* Mn₂Rh₉Ir [P4/mmm]: DFT (r2SCAN) states at the Fermi level per eV per atom of its element (Mn 3d) 0.48, states at the Fermi level per eV per atom of its element (Rh 4d) 1.02, states at the Fermi level per eV per atom of its element (Ir 5d) 1.02
* CrPd₃Au₂ [Cmmm]: DFT (r2SCAN) mean Bader basin volume (Cr) 10.9 Å³, mean Bader basin volume (Pd) 16.0 Å³, mean Bader basin volume (Au) 17.6 Å³
* La2GeWO8 [I-4]: DFT (r2SCAN) electrons per atom (filled shells, La 5d) 1.1, band centre from the valence band top (filled shells, La 5d) -2.89 eV, electrons per atom (filled shells, La 4f) 0.2, band centre from the valence band top (filled shells, La 4f) -1.87 eV, electrons per atom (filled shells, Ge 4s) 0.6, band centre from the valence band top (filled shells, Ge 4s) -6.01 eV
* Li8TiO6 [P63cm]: DFT (r2SCAN) distance to the next valence band 0.00 eV
* Y3SiS2 [P-3m1]: DFT (r2SCAN) interband ε2 (0.5 eV) 6.9, interband ε2 (0.75 eV) 10, interband ε2 (1 eV) 9.2, interband ε2 (1.25 eV) 7.7, interband ε2 (1.5 eV) 7.8, interband ε2 (2 eV) 9.1
* AmP₂O₇ [Pca2₁]: DFT (r2SCAN) nearest neighbours (P–O) 1.51 Å, nearest neighbours (Am–O) 2.19 Å
* HfRh₄Zn₂Ge [P4/mmm]: DFT (r2SCAN) nearest neighbours (Rh–Ge) 2.58 Å, nearest neighbours (Rh–Zn) 2.58 Å, nearest neighbours (Hf–Rh) 2.71 Å
* HfTaFe2 [P4/mmm]: DFT (r2SCAN) elastic constant (C11) 334 GPa, elastic constant (C12) 108 GPa, elastic constant (C13) 118 GPa, elastic constant (C33) 306 GPa, elastic constant (C44) 61.6 GPa, elastic constant (C66) 65.4 GPa
* SrHf₂F₁₀ [C2/c]: DFT (r2SCAN) elastic constant (C44) 13.3 GPa, elastic constant (C55) 58.9 GPa, elastic constant (C66) 18.7 GPa, elastic constant (C15) -7.7 GPa, elastic constant (C25) 3.7 GPa, elastic constant (C35) -12.1 GPa
* CdFe₂AsO₄ [C2/c]: r2SCAN+U mean Bader basin volume (Cd) 13.7 Å³, mean Bader basin volume (Fe) 10.0 Å³, mean Bader basin volume (As) 15.2 Å³, mean Bader basin volume (O) 11.8 Å³
* Hf₂WAu [P4/mmm]: DFT (r2SCAN) mean Bader basin volume (Hf) 14.2 Å³, mean Bader basin volume (W) 22.6 Å³, mean Bader basin volume (Au) 24.3 Å³
* RbHgF₅ [C2/m]: r2SCAN + spin-orbit coupling r2SCAN gap with the coupling 0.13 eV
* Sr₈PtCu₂ [C2/m]: r2SCAN+rVV10 electrons per atom (filled shells, Pt 5d) 9.6, band centre from the Fermi level (filled shells, Pt 5d) -3.23 eV, electrons per atom (filled shells, Cu 3d) 9.9, band centre from the Fermi level (filled shells, Cu 3d) -2.90 eV
* ordered BaMg₀.₅Zn₁.₅Si₂ [P4̄m2]: DFT (r2SCAN) elastic constant (C11) 106 GPa, elastic constant (C12) 42.4 GPa, elastic constant (C13) 36.9 GPa, elastic constant (C33) 112 GPa, elastic constant (C44) 55.9 GPa, elastic constant (C66) 44.0 GPa
* Cu4In [I4/m]: DFT (r2SCAN) plasma frequency 9.01 eV, rms Fermi velocity 11.8 ×10⁵ m/s, resistivity times mean free path 7.40 ×10⁻¹⁶ Ω m², lowest plasma frequency 8.99 eV, highest plasma frequency 9.01 eV, resistivity times mean free path along best axis 7.40 ×10⁻¹⁶ Ω m²
* Li2Cd2TeO6 [C2/m]: DFT (r2SCAN) calculated least direct gap with spin-orbit coupling 2.60 eV